Simulation summary

DD-PBE0 on HSE06 geometries run on GaN, scandium substitutional on gallium complexed with a calcium substitutional on gallium, charge 0, spin 1/2, about C1 symmetry, nucleus: Ga with 4 N at 1.92 to 1.96 Å, 1.96 Å from the atom with the most spin, the lower in isotropic coupling's size of 2 such (remark: the isotropic part lacks core polarization) finished: ⁶⁹Ga isotropic hyperfine coupling = -90.8 MHz, b(⁶⁹Ga) (axial hf term, A∥ = a + 2b) = 1.71 MHz